Simulation summary

| Compound | System | Functional | Bader charge on the reacting W atom in the transition state [e] | Bader charge on the reacting Hf atom in the transition state [e] | Bader charge on the reacting Cl atom in the transition state [e] |
|---|---|---|---|---|---|
| clean tungsten (110) surface | reaction HfCl4 → HfCl3* + Cl* at a full inhibitor layer of 2,2,6,6-tetramethyl-3,5-heptanedione (enol) (bound by Hthd → C11H19O2* + ½ H2; 1.3 per nm²), lateral cell area: 1.48 nm² | r2SCAN+rVV10 | 0.17 | 1.85 | -0.68 |